Simulation summary

r²SCAN gives substitutional Au on the In site (Au_In) in delafossite AgInO2 (1 out of 7) (remark: doubtful) a substitution energy E_sub of 5.42 eV.
PBEsol+D3 gives a neutral Cd vacancy defect (Vac_Cd) in BCdLiO3 (space group P-6) (36 atoms per supercell, pure elements as reference) (remark: doubtful: it includes the strain energy of another functional's geometry) an E_form of 5.22 eV.
HSE06 predicts that SSe3SiSn2 (space group Cm) has a density of 4.068 g cm⁻³, an average nearest-neighbor distance ⟨dNN⟩ of 2.346 Å, a cell parameter a of 10.10 Å, a unit cell dimension b of 7.814 Å, a c-axis lattice parameter of 6.273 Å and an angle β between the conventional lattice vectors a and c of 118.2 deg.
HSEsol predicts that Al3Zn4 (0001) (space group P63/m) (4.6-Å-thick slab) has an E_vac − EF of 4.26 eV.